- Bi, two-dimensional structure: r2SCAN wavenumber of the lowest-lying optical phonon at the Brillouin zone centre (negative if imaginary) 116.9 1/cm
- ordered Si₀.₅Sn₀.₅ (#225), biaxially strained by +1.5% in the (001) plane: WC wavenumber of the lowest-lying optical phonon at the Brillouin zone centre (negative if imaginary) 169.8 1/cm
- MgTe₃ (#113): PBEsol wavenumber of the lowest-lying optical phonon at the Brillouin zone centre (negative if imaginary) 30.12 1/cm
- ordered Mg₀.₅Cd₀.₅Te (#115), uniaxially strained by +2.4% along [001]: SevenNet-l3i5 (machine-learned potential) wavenumber of the lowest-lying optical phonon at the Brillouin zone centre (negative if imaginary) 37.31 1/cm